- Mg4NbRh5 (P4/mmm), (110) surface, 8.8 Å film: r²SCAN calculated E_g 0.00 eV
- monoclinic Zn₈Ag₂AuCu₃ (Pm, #6): r²SCAN Au–neighbour distance averaged over the 11 closest atoms 2.749 Å, Cu–neighbour distance averaged over the 11 closest atoms 2.656 Å
- trigonal In₃Tl₅Te₄ (P3m1, #156): WC (remark: doubtful: it includes the strain energy of another functional's geometry) excess enthalpy over a mechanical mixture of P3̄m1 In₂Te and P3̄m1 Tl₂Te 6.318 meV atom⁻¹
- orthorhombic Bi₃AgO₄Br₂ (Amm2, #38): PBEsol+D3(BJ) calculated largest energy gap near the Fermi level 1.587 eV, calculated E_LUMO − E_HOMO 1.587 eV
- trigonal MoNb₂TaC₂ (P3m1, #156), zirconium dopant on a tantalum site (Zr_Ta), 1 out of 4: GGA-PBEsol ΔE_sub 0.11 eV
- trigonal SnLiRbCl₆ (P312, #149): GGA-PBEsol E_form -1.46 eV/atom
- trigonal ZrLaSbO₆(112̄0) surface (P312, #149), t_film = 10.8 Å: MACE-MPA-0 (machine-learned potential) surface energy per unit area 1.04 J m-2
- monoclinic ordered MoS₀.₇₅Se₀.₅Te₀.₇₅ (Pm, #6), neutral oxygen in an interstitial position (Oᵢ), 24 atoms per supercell, pure elements as reference: HSE (remark: doubtful: it includes the strain energy of another functional's geometry) formation energy 0.89 eV
- tetragonal InPd₁₄Sb (P4/mmm, #123), neutral palladium vacancy (V_Pd) (site 1 of 5), 32 atoms per supercell, pure elements as reference: PET-OMAD-S (machine-learned potential) formation energy 1.50 eV
- monoclinic Sn₂VSe₆ (C2/m, #12), nanosheet, 2L: r²SCAN+D3(BJ) net magnetization 0.11 μB per atom
- La5Pd5Zn2 (C2/m), neutral Pd-on-Zn antisite, 36-atom cell, from the pure elements: GGA-PBEsol formation energy -0.61 eV
- trigonal AlInBP₃ (P3m1, #156), sulfur dopant on a phosphorus site (S_P) (next to 1 B), 1 out of 27: HSE calculated largest energy gap near the Fermi level 0.992 eV, calculated E_LUMO − E_HOMO 0.000 eV